{"compound": "Au_3 cluster on TiN(111) with F at 100% of the next-layer N sites", "system": "energetically best mounded or standing shape", "method": "r2SCAN+rVV10", "remark": "an idealized termination", "d_min(Au-Au) in the cluster [Å]": 2.52, "nearest-neighbor distance to a surface F atom [Å]": 2.37, "sum of the Bader charges of the cluster atoms [e]": 0.05, "net Hirshfeld spin moment of the cluster [Bohr magnetons]": 0.8, "cluster–support adhesion energy, E_adh (gas-phase cluster fixed in the adsorbed geometry as reference, positive for binding) [eV]": 0.65}
{"compound": "Au5 adsorbed on single-layer 1T-SnS2", "system": "most stable flat-lying geometry", "method": "r2SCAN+rVV10", "remark": "the flat form isn't level", "d_min(Au-Au) in the cluster [Å]": 2.64, "nearest-neighbor distance to a surface S atom [Å]": 2.33, "sum of the Bader charges of the cluster atoms [e]": 0.27, "net Hirshfeld spin moment of the cluster [Bohr magnetons]": 0.0, "cluster–support adhesion energy, E_adh (gas-phase cluster fixed in the adsorbed geometry as reference, positive for binding) [eV]": 3.06}